Computed values

[r2SCAN+U] Fe3OF5 in C2/m: distance to the next valence band of its spin = 0.16 eV, distance to the valence top of the other spin = 0.57 eV
[DFT-r2SCAN] Mn2Fe4Al2C in P4/mmm: reflectance (450 nm) = 47 %, reflectance (550 nm) = 54 %, reflectance (633 nm) = 56 %, reflectance (650 nm) = 57 %